Simulation summary

At the r2SCAN+rVV10 level, I6PbSr2 [C2/m] shows a Pb 6s orbital occupancy per atom of 2.0, an occupied Pb 6s band center relative to the valence band maximum of -6.69 eV, a Pb 6p orbital occupancy per atom of 1.6, an I 5p orbital occupancy per atom of 5.6 and an occupied I 5p band center relative to the valence band maximum of -1.29 eV.

According to r2SCAN meta-GGA, Pd4BBi [C2/c] has a mean Bader atomic volume of palladium of 16.8 Å^3, a mean Bader atomic volume of boron of 6.3 Å^3 and a mean Bader atomic volume of bismuth of 20.9 Å^3.

At the r2SCAN meta-GGA level, Cu2GeRh [Fmmm] shows a mean Bader charge on copper atoms of 0.11 e, a mean Bader charge on rhodium atoms of -0.45 e and a mean Bader charge on germanium atoms of 0.23 e.

According to r2SCAN meta-GGA, AlB2Co5Mg2 [P4/mbm] has a main component V_zz of the EFG tensor at Mg of -0.44 ×10²¹ V/m², an EFG asymmetry parameter η at the Mg site of 0.13, an unsigned quadrupole coupling constant (QCC) of Mg of 2.10 MHz, a highest zero-field quadrupole resonance frequency of the Mg nuclei of 0.627 MHz, a main component V_zz of the EFG tensor at Al of 0.53 ×10²¹ V/m² and an EFG asymmetry parameter η at the Al site of 0.00.